SiBr3CH3 on (131)-oriented C54 TiSi2 with a mixed Si/Ti terminating layer (crystal axes chosen so that a < b < c); rev-vdW-DF2; shortest Br–Ti bond length between adsorbate and surface 2.75 angstrom; C-H bond length of the adsorbed species 1.10 angstrom; C-Si bond length of the adsorbed species 1.85 angstrom; length of the longest Si-Br bond within the adsorbed species 2.30 angstrom
gaseous Cu(CO)3, name: tricarbonylcopper; ωB97X-D3(BJ); Hirshfeld charge on Cu 0.33 e; charge per CO ligand (Hirshfeld) -0.11 e; net Hirshfeld spin population at the Cu site 0.23; Hirshfeld spin population per carbonyl ligand 0.26
OH-terminated amorphous SiO2 (4.1 OH nm⁻²), reaction O-[C3H9Si]* + ZrCl4 → O-ZrCl3* + [C3H9Si]Cl at a full inhibitor layer of (dimethylamino)trimethylsilane (bound by SiMe3(NMe2) + H* → SiC3H9* + C2H7N; 2.8 per nm²), less one molecule per cell,, in-plane cell area 1.45 nm², pressure of the gas 10 Pa; transition-state theory on r2SCAN+rVV10 (remark: not checked against measurements; one patch of a glass that a learned potential made; the slab has a lower form; with estimated vibrations); log₁₀ of the Arrhenius prefactor for the surface reaction starting from the adsorbed state, in s⁻¹, at 250 °C 13.1; log10 k_fwd (k_fwd in s⁻¹, adsorbed reactant) at 250 °C -3.3
β-Ga2O3 (space group #12), Na interstitial (Na(i)); HSE06 + a hydrogenic model with r2SCAN's band mass (remark: a lower state may be missing; the host's gap may be too narrow; this method missed its lab check); (1+/0) defect level above the top of the valence band 4.19 eV; (1+/0) defect level below the bottom of the conduction band 0.03 eV
bare Mo(110) surface, reaction MoO2Cl2 → MoO2Cl2* (between the inhibitors) at a full inhibitor layer of butanoic acid (bound by nPrCOOH → C4H7O* + O* + ½ H2; 3.9 per nm²), in-plane cell area 1.54 nm², pressure of the gas 10 Pa; transition-state theory on r2SCAN+rVV10 (remark: not checked against measurements; a lower path may exist; from a constrained structure, not a true saddle; the inhibitors move aside, over an unknown barrier; the top may be a constrained point on the way into the layer; with estimated vibrations); log₁₀ of the Arrhenius prefactor for the surface reaction starting from the adsorbed state, in s⁻¹, at 400 °C 13.9; log10 k_fwd (k_fwd in s⁻¹, adsorbed reactant) at 400 °C 5.3
interstitial H in amorphous In-Ga-Zn oxide (In:Ga:Zn = 4:1:1), 174-atom sample no. 5, Fermi level at the conduction band minimum, against ½H2; DD-PBE0 (remark: a learned potential made the glass; not checked against measurements); E_form at the most stable site (q = -1, hydride only for q = -1) 0.21 eV
bare TiN(100) slab, reaction MoO2Cl2 → MoO2Cl* + Cl* at a full inhibitor layer of benzenethiol (bound by PhSH → C6H5S* + ½ H2; 2.8 per nm²), in-plane cell area 1.78 nm², pressure of the gas 10 Pa; transition-state theory on rev-vdW-DF2//r2SCAN+rVV10 (remark: not checked against measurements; from a constrained structure, not a true saddle; the inhibitors move aside, over an unknown barrier; the product can fall back, so it assumes a further step that takes 1 s; with estimated vibrations); lg(r_net / s⁻¹) per site, competing pathways excluded, T = 250 °C 4.2; lg(r_net / s⁻¹) per site, competing pathways excluded, T = 400 °C 1.7; lg(r_net / s⁻¹) per site, competing pathways excluded, T = 550 °C -1.1
ZnEt2 adsorbed on a free monolayer of WSe2, coverage 0.66 per nm², intact; HSE06-D3//r2SCAN+rVV10 (remark: not checked against measurements); binding energy to the surface (negative if bound) -0.79 eV